DFT results

[DFT (r2SCAN)] zincite (zinc monoxide), pair made of sodium at the zinc position and nitrogen at the oxygen position (NaZn–NO), energetically preferred configuration in each charge state (remark: its two charges lie on unlike sites or axes; not checked against measurements): (-1/+2) defect level above the top of the valence band = 0.05 eV, pressure derivative of the (+2/-1) level position above the valence-band maximum = -41 meV/GPa, d[EC − ε(+2/-1)]/dP = 51 meV/GPa
[LAK on r²SCAN geometries] F-43m phase of GaSb with Si-for-Sb substitution at 6.25% of the Sb positions (doping level 1.1×10²¹ cm⁻³), periodic impurity array (q = 0), undoped r2SCAN+rVV10 latt. params., w/o SOC (remark: not checked against measurements): folding-corrected band slope dE/dk at the Fermi surface relative to the undoped band's = 0.99, spectral weight of the unfolded band at the Fermi surface = 99 %, proportion of the band's wavefunction weight on Si sites at E = EF = 2.7 %, projected weight of the undoped band on the atom to be replaced, at the Fermi surface = 4.7 %
[DFT (r2SCAN)] a-In–Ga–Zn–O with cation ratio In:Ga:Zn = 1:1:2, O atom (neighbours In at 2.12 Å (which has 4 O), In at 2.16 Å (5 O), In at 2.32 Å (5 O), In at 2.40 Å (6 O); 2.87 Å from the defect) at an O vacancy with one H 4.3 Å away (charge 0; as H on metal; the missing O was bonded to 2 In and 2 Zn; the metals nearest to the vacant site are Zn at 1.9 Å, In at 2.1 Å, Zn at 2.2 Å, Zn at 2.6 Å and Zn at 3.2 Å) (remark: not checked against measurements; a learned potential made the glass; it may ionize in a larger cell; this form is never the stable one in HSE06): oxygen-17 isotropic hyperfine coupling (HFC) = -47.6 MHz, smallest-magnitude principal component of the oxygen-17 hyperfine interaction = -39.9 MHz, ¹⁷O hyperfine principal value (intermediate in magnitude) = -40.0 MHz, ¹⁷O hyperfine principal value (largest in magnitude) = -62.9 MHz
[rev-vdW-DF2//r²SCAN+rVV10] MgF2 (110), reaction Mg(N2H4)* + 2 F* → Mg vacancy + MgF2(N2H4)(g) at a top Mg atom (originally bonded to 5 F), periodic surface cell, 1.58 nm² in area (remark: not checked against measurements): desorption energy (E_des) of the etch product = 6.09 eV
[ωB97X-D3(BJ)] gas-phase protolysis Ni(CH2CHCH2)Cp + CH3C(O)OH → Ni(CH2CHCH2)(CH3C(O)O) + CpH: ΔS of reaction at 1 bar and 298 K = 0.2 J/(mol K), ZPE correction to ΔH_rxn = -2.8 kJ mol⁻¹
[r²SCAN on HSE06 geometries] monoclinic hafnium(IV) oxide, pair made of zirconium at the hafnium position and scandium at the hafnium position (ZrHf–ScHf), charge 0, spin 1/2, about C1 symmetry, nucleus: Sc with 7 O at 2.06 to 2.33 Å, part of the defect, 2.19 Å from the atom with the most spin: Voronoi spin population of the atom = -0.011 electrons
[hybrid DFT (HSE06)] an adatom of In on free-standing monolayer 1T-PtS2 (remark: such sites, shapes and spins missed their lab check): total spin moment, charge state +1 = 0.0 μB, d_min(In–S) in charge state +1 = 3.10 Å, vertical height of In above the outermost atomic layer of the monolayer, charge state +1 = 2.34 Å, In Bader charge, charge state +1 = 0.80 e, total spin moment, charge state 0 = 1 μB, d_min(In–S) in charge state 0 = 2.84 Å
[hybrid DFT (HSE06)] 2H-aluminium nitride, pair made of hafnium at the aluminum position and beryllium at the aluminum position (HfAl–BeAl), energetically preferred configuration in each charge state (remark: not checked against measurements): lowest eigenvalue of the elastic dipole tensor in charge state 0 (positive for lattice expansion) = -0.9 eV, intermediate principal elastic dipole component, charge 0 (sign convention: positive = expansive) = 6.6 eV, P1 in the 0 charge state (elastic dipole principal values ordered P1 ≥ P2 ≥ P3, positive for dilatation of the crystal) = 7.0 eV
[hybrid DFT (HSE06)] bixbyite In2O3 (space group Ia-3), Os on In's site, charge +3, spin 1, on the In site with 6 O at a mean 2.19 Å, about C2 symmetry, nucleus: Os with 6 O at 1.85 to 2.08 Å, part of the defect and with the most spin (remark: transition-metal guests' couplings missed their lab check; much of the isotropic part may be the PAW potential's error; the PAW potential made test molecules' isotropic parts too large; the orbital term is left out, and may be large; the isotropic part lacks core polarization; in a test radical the isotropic part was over 25% off the all-electron value): ¹⁸⁹Os A-tensor principal component of least magnitude = -240 MHz, intermediate-magnitude principal value of the ¹⁸⁹Os hyperfine tensor = -302 MHz, ¹⁸⁹Os A-tensor principal component (largest in magnitude) = -339 MHz
[rev-vdW-DF2] MoO2Br2 adsorbed on Mo(321) precovered with 7.2 CO per nm², 1.11 nm² cell (remark: this method missed its lab check on clean surfaces; the layer rearranges into a higher form than its reference, and a lower one may exist; it may split as it lands; an adsorbed state may be short-lived): change in adsorbate binding energy from the clean surface (positive = weakened, negative = strengthened) = 1.93 eV
[collision-limit rate theory on ωB97M-V//ωB97X-D3(BJ)] gas-phase reaction HfH2I2 + H2 → HfH3I + HI (remark: this method missed its lab check on rates; no saddle was found, and the real rate may be far lower): log10 of the upper-bound bimolecular rate constant in cm³/(molecule·s) at 100 °C (high-pressure limit) = -34.1, log10 of the upper-bound bimolecular rate constant in cm³/(molecule·s) at 200 °C (high-pressure limit) = -28.6, log10 of the upper-bound bimolecular rate constant in cm³/(molecule·s) at 300 °C (high-pressure limit) = -25.0, log10 of the upper-bound bimolecular rate constant in cm³/(molecule·s) at 400 °C (high-pressure limit) = -22.5
[transition-state theory on r²SCAN+rVV10] α-cristobalite SiO2(101) with a single-silanol surface concentration of 4.9 × 10¹⁴ cm⁻², reaction O-SiH2(NHtBu)* + NH2 → O-SiH(NHtBu)* + NH3 (hydrogen abstraction by a radical; following O-H* + SiH2(NHtBu)2 → O-SiH2(NHtBu)* + tBuNH2; the grafted Si is bonded to one O of the surface), simulation box cross-sectional area: 1.63 nm2 (remark: not checked against measurements; depends by tenths of an eV on whether the radical is hydrogen-bonded; depends on whether the radical takes a hydrogen bond): log10 surface reaction rate constant (s⁻¹, from the adsorbed state, 300 °C) = 10.0, log10 surface reaction rate constant (s⁻¹, from the adsorbed state, 400 °C) = 10.5
[hybrid DFT (HSE06)] ordered Hf0.5Zr0.5O2 (space group Pc, monoclinic), pair made of yttrium at the zirconium position and tantalum at the hafnium position (YZr–TaHf), polar orthorhombic phase, Hf and Zr in alternate (001) planes, charge -1, spin 1/2, about C1 symmetry, nucleus: Zr with 7 O at 2.05 to 2.25 Å, 3.46 Å from the atom with the most spin (remark: not checked against measurements; the sign means little, as η is near 1): quadrupole interaction constant eQV_zz/h for zirconium-91 = -14.4 MHz, EFG asymmetry parameter η = 0.99
[HSE06 on r²SCAN geometries] a-In–Ga–Zn–O with cation ratio In:Ga:Zn = 2:1:1, O atom (bonded to 1 In, 1 Ga and 1 Zn; 2.63 Å from the defect) at an O vacancy (charge +2; the missing O was bonded to 3 In and 1 Zn; nearest metals In at 2.2 Å, In at 2.4 Å, In at 2.4 Å, Zn at 2.9 Å and Ga at 3.5 Å) (remark: such values missed their lab check; a learned potential made the glass; includes a lasting rearrangement of the glass): nuclear quadrupole coupling constant C_Q of ¹⁷O = 4.88 MHz
[TASK on r²SCAN+rVV10 geometries] short-circuited Mo(110)/ZrO2(001)/Mo(110) capacitor with a polar Pca2_1 film, 8 cation planes thick, bcc Mo strained to fit the film, abrupt single-domain model, polarization counted from cubic fluorite, with 1/2 O removed and 1/2 F added for each outermost cation at its top interface (remark: not checked against measurements; such voltages were far off in lab checks, mostly with the wrong sign): built-in bias Vbi (TE minus BE electron barrier, D = 0) = 0.06 V
[DFT (r2SCAN)] zinc-blende aluminum monophosphide, interstitial hydrogen atom (H_i), in the q = -1 charge state: distance from H to each of its 2nd to 5th closest P neighbours = 2.81 Å, radial force constant kr between H and each of the 2nd to 5th closest neighbouring P atoms = 1.3 eV/Å², interatomic distance r(H–P) to the 6th closest P atom = 2.95 Å, bond-stretching force constant k between H and its 6th closest P atom = 0.7 eV/Å²
[harmonic transition-state theory on RPBE//rev-vdW-DF2] step 1,3-cyclohexadiene* → cyclo[CH2CHCHCHCHCH]* + H* on Ru(0001) bearing a precoverage of 5.9 CH3 per nm², 1.02 nm² cell, chd: 1,3-cyclohexadiene (remark: any barrier to entering the layer is left out; may be too fast, as any rise to the separated fragments isn't counted): common logarithm of the reaction probability per surface collision from the gas phase at 300 °C, layer blocking not included = -15.6
[r²SCAN + T-matrix] ZB gallium monoarsenide, interstitial zinc atom (Zn_i), in the q = +2 charge state (remark: not checked against measurements; the defect's scattering is probably a little low; a charged defect's resonance can depend on the cell's size): lowest frequency of resonant phonon scattering, identified from phase shifts, sharp or broad = 3.5 THz
[DFT (r2SCAN)] cassiterite (tin(IV) oxide), chlorine at the oxygen position (ClO), in the q = +1 charge state: off-center displacement of Cl = 0.08 Å
[RPBE//rev-vdW-DF2] reaction Mo(HN(CH3)2)(N(CH3)2)2(NH2)* → Mo(N(CH3)2)2(NH2)* + HN(CH3)2* on Mo/N-terminated β-Mo2N(001) (remark: the program warned about an electronic state; only an estimate, as no saddle converged): activation energy from the adsorbed reactant = 0.54 eV
[HISS] InGaZnO4 (space group P2/m), Hf on In's site next to interstitial O, with its cations ordered, on the In site with 6 O neighbours at a mean 2.19 Å, net spin 1 μB at charge 0 and 0 μB at charge -1 (remark: one charge is never the lowest (negative U); such barriers missed their lab check, and real ones can be far lower): classical thermal barrier for electron capture from the 1D configuration-coordinate model, starting charge state 0 = 0.05 eV, Marcus barrier for conduction-band electron capture by the 0 charge state = 0.03 eV, classical hole trapping barrier from configuration-coordinate potential energy curves, defect charge -1 before capture = 0.45 eV, Eb (Marcus), hole capture, q = -1 = 0.18 eV
[ωB97M-V/SMD//B3LYP-D4] rupture of the Ti–N linkage of Ti(OH)3-NHTi(OH)3, a molecular model of the oxidised titanium nitride surface, by the Cl⁻ anion in aqueous medium, 3 additional explicit water molecules, 1 M etchant, pathway in which the metal first binds the incoming group (remark: this method missed its lab check; includes the metal's uptake of water; the metal may hold too few waters; forms with a further bridge, which can be much lower, were left out): ΔE_elec of the reactant complex vs. separated reactants = -114.0 kJ mol⁻¹, Eel(TS1, Ti-Cl formation) − Eel(separated reactants) = -75.4 kJ mol⁻¹, reaction intermediate electronic energy (bond not yet cleaved, incoming non-water group coordinated to the metal, zero at infinitely separated reactants) = -100.7 kJ mol⁻¹, TS2 electronic energy (Ti-N bond breaks, vs. free reactants) = -62.0 kJ mol⁻¹, E_elec(PC) rel. to isolated reactants = -146.1 kJ mol⁻¹
[r²SCAN+rVV10] rhombohedral dibismuth triselenide, interstitial argon atom (Ar_i): QTAIM charge of the Ar atom with the defect in the 0 charge state = -0.07 e
[transition-state theory on PBEsol with r²SCAN+rVV10's prefactor] isolated Pd adatom on clean m-ZrO2(-111) (remark: the same calculation in r2SCAN+rVV10 missed its lab check on barriers): adatom hop rate per path along the second-easiest diffusion direction at 25 °C = 16 s⁻¹, adatom hop rate per path along the second-easiest diffusion direction at 100 °C = 3100 s⁻¹, adatom hop rate per path along the second-easiest diffusion direction at 250 °C = 1.3e+06 s⁻¹, adatom hop rate per path along the second-easiest diffusion direction at 400 °C = 3.6e+07 s⁻¹